{"compound": "formation of Rh(CH2CHCH2)2* and CH2CHCH2* from Rh(CH2CHCH2)3* on rhodium (111) precovered with NH at an areal density of 3.8 × 10¹⁴ cm⁻²", "system": "slab area 1.57 × 10⁻¹⁴ cm² per cell", "method": "RPBE//rev-vdW-DF2", "remark": "only an estimate, as no saddle converged; the reactant is unbound in this method, so this means little", "intrinsic activation energy of the surface step, from the adsorbed reactant [eV]": 0.59}
{"compound": "reaction AlH(N(CH3)3)* → AlH* + N(CH3)3* on Al-terminated θ-CuAl2(001)", "method": "r2SCAN+rVV10//rev-vdW-DF2", "remark": "the same calculation in rev-vdW-DF2 missed its lab check", "intrinsic activation energy of the surface step, from the adsorbed reactant [eV]": 0.67}